Calculations on tetragonal ZrAuGa2 (P4/mmm, No. 123) (at a pressure of 1.5 GPa) with DFT-r2SCAN (remark: without LO-TO splitting) yield a highest-frequency Γ mode without LO–TO splitting of 229 1/cm.
Calculations on monoclinic CuInSO (C2/m, No. 12) with DFT-HSE06 yield an atomic volume of 18 Å³/atom.